When Mn3SnN in R-3m is calculated with r2SCAN, the density of states within about 0.4 eV of the Fermi level is 0.405 states/eV per atom and the largest spin moment on one atom is 2.895 μB. Experiment gives Mn3SnN (T1 tetragonal (c/a > 1)) an ordered moment of 3.5 μB (for Mn, Mn(III) site, approximate, preliminary data, neutron diffraction).

When TaWMo2Se8 in Pmm2 (+1.2% biaxial strain in the (010) plane) is calculated with optB88-vdW (remark: doubtful), the density of states within about 0.4 eV of the Fermi level is 0.266 states/eV per atom.

We ran PBE on CuIn5O8 in F-43m (+1.5% uniaxial strain along [001], other dimensions held) and found that its density of states within about 0.4 eV of the Fermi level is 0.235 states/eV per atom, its energy relative to the unstrained cell is 1.433 meV/atom and its uniaxial stress, positive in tension is 2.529 GPa.

We ran LDA on cobalt manganese vanadium oxide (CoMnV2O7) in C2, No. 5 and found that its density of states within about 0.4 eV of the Fermi level is 0.398 states/eV per atom, its spin polarisation near the Fermi level is 32.58 % and its largest spin moment on one atom is 3.965 μB.

When lead oxide (Pb6O) in P-31c, No. 163 (-2% biaxial strain in the (0001) plane) is calculated with revPBE, the density of states within about 0.4 eV of the Fermi level is 0.435 states/eV per atom.

When Ta3WO8 in Cmmm is calculated with PBEsol, the density of states within about 0.4 eV of the Fermi level is 0.418 states/eV per atom.

When tin copper oxide (Sn5Cu3O8) in P4mm, No. 99 is calculated with LDA+U, the density of states within about 0.4 eV of the Fermi level is 0.253 states/eV per atom.

We ran PBE+D3(BJ) on tantalum tungsten selenide (TaWSe4) in C2/m, No. 12 (+2% uniaxial strain along [001]) (remark: doubtful) and found that its density of states within about 0.4 eV of the Fermi level is 0.453 states/eV per atom.

We ran r2SCAN on WSiC2 in P3m1, No. 156 (P3m1 order with 12% unlike pairs) and found that its density of states within about 0.4 eV of the Fermi level is 0.322 states/eV per atom and its energy relative to the P63mc order is -146.4 meV/atom.

We ran PBE on HfNbTi2O8 in Pm (remark: doubtful) and found that its density of states within about 0.4 eV of the Fermi level is 0.334 states/eV per atom and its spin polarisation near the Fermi level is 38.31 %.

When titanium aluminum carbide (Ti3Al3C5) in P63/mmc, No. 194 (at 5 GPa) is calculated with vdW-DF-C09, the density of states within about 0.4 eV of the Fermi level is 0.128 states/eV per atom.

When ordered In1.5Al1.5N2As in P3m1, No. 156 (+1.5% biaxial strain in the (0001) plane, other dimensions held) is calculated with PBEsol, the density of states within about 0.4 eV of the Fermi level is 0.071 states/eV per atom, the energy relative to the unstrained cell is 5.315 meV/atom and the mean in-plane stress, positive in tension is 3.393 GPa.

We ran PBE on hafnium tungsten oxide (HfWO4) in Pc, No. 7 (at 4 GPa) and found that its density of states within about 0.4 eV of the Fermi level is 0.323 states/eV per atom.

We ran RPBE on RhIrO4 in Pmn21 and found that its density of states within about 0.4 eV of the Fermi level is 0.512 states/eV per atom.

We ran PBEsol on NiZnO2 in Cm and found that its density of states within about 0.4 eV of the Fermi level is 0.554 states/eV per atom and its largest spin moment on one atom is 1.203 μB.

We ran PBEsol on ordered WGe0.5Si1.5 in Cmmm, No. 65 (-3% uniaxial strain along [100], other dimensions held) and found that its density of states within about 0.4 eV of the Fermi level is 0.168 states/eV per atom, its energy relative to the unstrained cell is 17.04 meV/atom and its uniaxial stress, positive in tension is -13.71 GPa.

When ordered Zr0.25Ti0.75Si2 in C222, No. 21 (+1% biaxial strain in the (001) plane) is calculated with RPBE, the density of states within about 0.4 eV of the Fermi level is 0.368 states/eV per atom.

We ran LAK on rhombohedral Bi in R-3m, No. 166 (remark: doubtful: it relaxed to a cell whose proportions differ from the given one's by over 8%) and found that its density of states within about 0.4 eV of the Fermi level is 0.148 states/eV per atom.

We ran PBE on Ta2Nb2ZrMoN6 in P-6, No. 174 (on the lattice of Ta2Nb2VMoN6) and found that its density of states within about 0.4 eV of the Fermi level is 0.133 states/eV per atom.

We ran PBE+D3(BJ) on ordered Ta0.5Nb0.5O2 in P-3m1, No. 164 and found that its density of states within about 0.4 eV of the Fermi level is 0.660 states/eV per atom.

We ran r2SCAN on hafnium niobium zirconium sulfide (HfNbZr2S8) in C222, No. 21 (remark: doubtful) and found that its density of states within about 0.4 eV of the Fermi level is 0.323 states/eV per atom.

When NiZnSSe in Cm is calculated with LDA, the density of states within about 0.4 eV of the Fermi level is 0.863 states/eV per atom and the largest spin moment on one atom is 0.000 μB.

When vanadium chromium tantalum carbide (V2CrTa3C6) in C2/m, No. 12 (+0.8% biaxial strain in the (100) plane) is calculated with PBEsol, the density of states within about 0.4 eV of the Fermi level is 0.472 states/eV per atom, the spin polarisation near the Fermi level is 11.25 %, the largest spin moment on one atom is 1.467 μB, the energy relative to the unstrained cell is 2.589 meV/atom and the mean in-plane stress, positive in tension is 5.255 GPa.

We ran PBEsol on intermetallic AgCu5Sn2 in Pm, No. 6 and found that its density of states within about 0.4 eV of the Fermi level is 0.257 states/eV per atom.